compound	space group	case	method	remark	result
zinc-blende SiGe	F-43m	interstitial Si, an ordered alloy, charge -1, spin 1/2, about C1 symmetry, nucleus: Si with 1 Si at 2.35 Å and 3 Ge at 2.41 Å, 4.34 Å from the atom with the most spin	DFT-HSE06	the state is in doubt; probably depends on the cell's size	integrated spin magnetization in the atom's Voronoi volume 0.036 electrons; local s-channel spin population (PAW-sphere projection) 0.012 electrons; Np↑ − Np↓ in the atom's PAW sphere 0.008 electrons; atomic d spin population ρd (PAW sphere) 0.001 electrons
monoclinic gallium oxide	-	O-O pair (O_i–O_i), charge -2, Ci symmetry, atom: the other of the defect's two O, with 1 O and 2 Ga as neighbours	DFT-r2SCAN	-	largest wavenumber from the one-atom partial Hessian (rest of the lattice frozen) 809 cm^-1; second-highest vibrational wavenumber from the single-atom partial Hessian (all other atoms frozen) 618 cm^-1; single-atom vibrational frequency in the softest direction with all other atoms frozen 275 cm^-1